crystal	space group	method	effective mass of electrons [m_0]
SnZr5N8	F-43m, cubic	HSE06 hybrid DFT	0.50